Calculated properties

* rhombohedral HgGa4P4Se (space group R3m), -0.75% biaxial strain in the (0001) plane: hybrid DFT (HSE06) average volume per atom 21.6 Å³/atom
* monoclinic LiHg2TlSe2S2 (space group C2): DFT-PBEsol polycrystalline shear wave velocity 1.416 km s⁻¹, Debye temperature from elastic constants 160.1 K
* orthorhombic Mn2FeNi (space group Pmm2), at 2 GPa: DFT-PBEsol (remark: without LO-TO splitting) highest optical phonon frequency at Γ 340 1/cm
* cubic HfRuRhGa (space group F-43m), +4.5% biaxial strain in the (001) plane, other dimensions held: LDA (VWN) DOS within ~0.2 eV of EF 0.161 states/eV per atom, mean Fermi velocity ⟨vF⟩ 3.923 10⁵ m/s
* orthorhombic Cd3ZnTe4 (space group Amm2), -3% uniaxial strain along [100]: DFT (r2SCAN) wavenumber of the lowest-lying optical phonon at the Brillouin zone centre (negative if imaginary) 27.18 1/cm
* tetragonal La2W4PbSiGe2C2 (space group I4mm): DFT-PBEsol single-crystal elastic constant C33 237.8 GPa, single-crystal elastic constant C44 74.58 GPa, max. Γ phonon freq. (computed cell) 710.7 1/cm, mixing energy relative to La2W4SiGe3C2 and La2W4Pb3SiC2 in the I4mm structure -0.930 meV/atom, νH 0.262, vL (polycrystal) 5.077 km s⁻¹
* rhombohedral RbPtF6 (space group R-3m): r2SCAN+D3(BJ)+SOC ΔEf -1.97 eV atom⁻¹
* tetragonal IrPtSn4 (space group P4/mmm), +1.6% biaxial strain in the (001) plane: SG4 average in-plane stress (σxx + σyy)/2 (tensile > 0) 2.942 GPa
* Zr2GeC (space group R3m): r2SCAN+SOC DOS within ~0.2 eV of EF 0.436 states/eV per atom, mean Fermi velocity ⟨vF⟩ 5.342 10⁵ m/s
* corundum-type Mn2O3: LAK total magnetic moment per atom 1.60 Bohr magnetons per atom
* tetragonal BaMnP (space group P4/nmm): DFT (r2SCAN) total magnetic moment per atom 0.65 Bohr magnetons per atom
* monoclinic Cs3RbHFBr2 (space group Pm): DFT-PBEsol theoretical bandgap energy 3.27 eV